Calculated properties

When Nb4Mn in I4/m (+2% biaxial strain in the (001) plane) is calculated with HSE06 (remark: without LO-TO splitting), the highest zone-center phonon frequency is 241 cm-1.